First-principles data

r2SCAN gives MgCo5Al4 [P4/mmm, tetragonal] a DOS at the Fermi level of 0.23 per eV per atom. r2SCAN+rVV10 predicts that BaIn2Bi2 [P63/mmc, hexagonal] has a DOS at the Fermi level of 0.008 per eV per atom. r2SCAN gives ZrMn3Pd12 [P4/mmm, tetragonal] a DOS at the Fermi level of 0.62 per eV per atom. r2SCAN+rVV10 gives Sn3SbSe2 [Pnma] a DOS at the Fermi level of 0.35 per eV per atom.